Computed values

Zn3PBrI2 (Pm), Ga substituting for Zn (site 3 of 3), 1 in 12
functional: DFT-PBEsol
net spin magnetic moment per cell: 0.926 μB
largest atomic spin magnetic moment: 0.194 μB